formula, case, functional, remark, peak cross-section of the O K-edge absorption (1st of 3 peaks) [Mb], peak cross-section of the O K-edge absorption (2nd of 3 peaks) [Mb], peak cross-section of the O K-edge absorption (3rd of 3 peaks) [Mb]
amorphous 1:1:4 indium-gallium-zinc oxide, "O atom (neighbours Ga at 1.87 Å (which has 4 O), Zn at 1.94 Å (4 O), In at 2.13 Å (5 O); 2.86 Å from the defect) at an O vacancy (charge +2; the missing O was bonded to 1 In and 2 Zn; nearest metals Zn at 1.9 Å, Zn at 2.2 Å, Zn at 2.6 Å, In at 3.0 Å and In at 3.4 Å), 1 eV smearing, energy calibration from the experimental ZnO peak position", r2SCAN with half a core hole, not checked against measurements; a learned potential made the glass, 1.07, 0.99, 0.57